Simulation summary

CuGaSSe (I212121, #24) | Boltzmann equation in the hybrid HSE06 | HSE06 BTE fraction of phonon thermal conductivity arising from intermode tunneling at room temperature 2.10 % | κL,max/κL,min at room temperature (HSE06, BTE) 1.07 | lattice contribution to the thermal conductivity at room temperature, minimized over direction (Boltzmann equation, HSE06 hybrid functional) 6.30 W/m·K | HSE06 mean relative line width of the phonon modes at room temperature from the Peierls-Boltzmann equation 2.87 % | Tr(κph)/3 at room temperature at the HSE06 level 6.54 W/m·K
kagome FeSn (P6/mmm) | DFT (r2SCAN) | shear modulus μ 53 GPa | tensile modulus 134 GPa
barium vanadium oxide BaV10O17 (C2/c, #15) | r²SCAN+U (remark: the magnetic order is undecided) | net spin moment 0.36 Bohr magnetons per atom
BiScS3 (Pnma), temperature: 300, mass of: Sc, mass: 118.0 | Boltzmann equation in r²SCAN+rVV10, with Sc's mass set to 118 | r2SCAN Boltzmann-transport lattice thermal conductivity κ_lat at room temperature, averaged over x, y and z, with the mass of one element artificially changed 2.22 W/m·K | maximum directional κL at room temperature from the r2SCAN phonon Boltzmann transport equation with one element's mass modified 4.02 W/m·K | lattice thermal conductivity along the least conductive direction at room temperature (BTE, r2SCAN, one element's atomic mass modified) 1.14 W/m·K | κ_lat anisotropy ratio (max/min) at room temperature from the r2SCAN phonon BTE with mass substitution on a single element 3.52 | r2SCAN BTE isotope-pure κph at room temperature, averaged over directions, with one element assigned a different mass 2.22 W/m·K | mean relative phonon linewidth at room temperature (BTE, r2SCAN, one element's mass changed) 2.38 %
Fe2O9S2 (C2/m, #12) | r²SCAN+U | enthalpy of formation -1.61 eV/atom
yttrium mercury telluride Y5Hg2Te2 (Cmce, #64), (1 0 0) facet | r²SCAN+rVV10 | surface energy 0.61 J m-2
ErOSi (R-3m, #166) | hybrid DFT (HSE06) (remark: 4f moments left out) | net spin moment 0.00 Bohr magnetons per atom
magnesium manganese sulfide Mg3MnS4 (P-43m, #215) | r²SCAN, with HSE06's ε∞ | εs 6.5
lithium zinc gallium selenide LiZnGaSe3 (Cm, #8) | r²SCAN+rVV10 with independent particles and HSE06's gap, where absorption reaches 1 per μm | E(α = 1 μm⁻¹) 2.68 eV
B2S4Sr (P21/c, #14) | hybrid DFT (HSE06) | calculated band gap 3.82 eV
erbium gold antimonide Er3Au3Sb4 (I-43d, #220) | r²SCAN+rVV10 | cell volume per atom 23.4 A^3/atom
anti-Ruddlesden-Popper Ca4OSb2 (I4/mmm, #139) | DFT (r2SCAN) | theoretical density 3.90 g/cm³ | energy relative to the most stable decomposition products -71 meV atom⁻¹ | cohesive energy of the solid 4.18 eV/atom